{"compound": "SiH2(NHtBu)2 adsorbed on hydroxylated rutile SnO2(110), with 4.7 terminal OH and 4.7 bridging OH per nm²", "system": "coverage 0.58 per nm², intact", "method": "r2SCAN+rVV10", "remark": "at best metastable, as a reacted form is lower in r2SCAN+rVV10", "min. d(H···N), H-bond with surface O-H as the donor [Å]": 1.84, "largest-magnitude change in Si-N bond length on adsorption (signed) [Å]": 0.029, "largest-magnitude change in C-N bond length on adsorption (signed) [Å]": 0.023, "largest-magnitude change in N-H bond length on adsorption (signed) [Å]": 0.014}
{"compound": "HCOOH adsorbed on Ge(100)-(2×1) with one OH and one H per dimer, all OH on the same side of the row", "system": "coverage 0.78 per nm², intact", "method": "r2SCAN+rVV10", "minimum H···O distance of the O–H···O hydrogen bonds donated by the adsorbate [Å]": 1.54, "largest-magnitude change in O-H bond length on adsorption (signed) [Å]": 0.054, "largest-magnitude change in C-O bond length on adsorption (signed) [Å]": -0.040, "largest-magnitude change in C-H bond length on adsorption (signed) [Å]": 0.001}
{"compound": "acetic acid adsorbed on GaN(10-10), with one OH on each top Ga and one H on each top N", "system": "coverage 1.01 per nm², intact", "method": "r2SCAN+rVV10", "minimum H···O distance of the O–H···O hydrogen bonds donated by the adsorbate [Å]": 1.55, "largest-magnitude change in O-H bond length on adsorption (signed) [Å]": 0.057, "largest-magnitude change in C-O bond length on adsorption (signed) [Å]": -0.044, "largest-magnitude change in C-H bond length on adsorption (signed) [Å]": 0.003}